Computed values

r²SCAN run on AlN, Zn_Al-Y_Al complex, charge -1, atom: N with 2 Al at 1.82 Å, 1 Zn at 2.01 Å and 1 Y at 2.15 Å, 2.0 Å from the defect finished: net Bader charge on N in the ground state = -2.13 e, defect-induced change in the Bader charge on nitrogen = 0.28 e
r2SCAN on r2SCAN+rVV10 geometries run on bare β-Si3N4(0001), surface N atom (bonded to 2 Si, and to Ta of the adsorbate; 0.1 Å below the adsorbate-free surface's top heavy atom) beside reacted Ta(NMe2)5 (split into C8H23N4Ta (on N and Si), H (on N) and C2H6N (on Si)), coverage 0.67 per nm² (remark: the surface is metastable, as it has a lower form; other products may be lower) finished: net Bader charge of the nitrogen atom in the ground state = -2.15 e, final-state Bader charge of N, including the core-hole charge = -1.64 e
r²SCAN run on TaN(001)/a-HfO2/TaN(001) stack with 4.8 extra O atoms per nm², N atom (bonded to 6 Ta at 2.17 to 2.30 Å; 3.1 Å from the defect's centre; 2.2 Å into the electrode from the electrode's other outer plane) at an N vacancy (4.4 Å into the electrode from the electrode's outer plane) in a stack (remark: one small model of the interface; the stack has a lower, rebuilt form) finished: ground-state net Bader charge on the nitrogen atom = -1.83 e
r²SCAN run on GaN, point defect Pt_i, charge +4, atom: N with 3 Ga at 1.95 to 2.00 Å and 1 Pt at 2.08 Å, 2.1 Å from the defect finished: net Bader charge on N in the ground state = -1.35 e, defect-induced change in the Bader charge on nitrogen = 0.26 e
r2SCAN on r2SCAN+rVV10 geometries run on H/Ru(0001) (1 ML, fcc hollow), N atom (bonded to H, C and Si; one of 2 alike) of intact adsorbed SiH2(NHtBu)2, surface coverage 0.63 nm⁻² (remark: at best metastable, as a reacted form is lower) finished: net Bader charge of the nitrogen atom in the ground state = -1.56 e, final-state Bader charge of N, including the core-hole charge = -1.38 e, increase in the adsorbate's Bader electron population with the core hole (an overestimate of the charge transfer) = 0.55, spread of initial-state N 1s binding-energy shifts over like sites (maximum minus minimum) = 0.28 eV
r2SCAN on r2SCAN+rVV10 geometries run on F-terminated Si(100)-(2×1) (one F per dimer atom), N atom (in H8NSi3; bonded to 3 Si) of reacted trisilylamine (split into FH8NSi3 (with F from the slab, with no bond to the surface) and H (on Si)), surface coverage 0.85 nm⁻² (remark: other products may be lower) finished: net Bader charge of the nitrogen atom in the ground state = -2.31 e, final-state Bader charge of N, including the core-hole charge = -1.72 e, increase in the adsorbate's Bader electron population with the core hole (an overestimate of the charge transfer) = 0.09